1. the Al vacancy on Al-terminated D023 Al3Zr(112), ideal cut, lowest-energy termination: RPBE (remark: the same calculation in r2SCAN missed its lab check on pure metals' adatoms) activation energy for migration along [-110] 0.59 eV, activation energy for diffusion along [-110] (formation + migration), stoichiometric crystal at 300 °C 1.76 eV
2. yttrium–tantalum neutral-atom pair in isolation, lowest potential curve found, separated-atom asymptote set to zero: scalar-relativistic MP2 (remark: not checked against measurements) interaction energy ΔE_int at 0.4 Å 6596.6 eV, interaction energy ΔE_int at 0.45 Å 4646.1 eV, interaction energy ΔE_int at 0.5 Å 3296.3 eV, interaction energy ΔE_int at 0.6 Å 1718.6 eV, interaction energy ΔE_int at 0.7 Å 972.3 eV, interaction energy ΔE_int at 0.8 Å 580.8 eV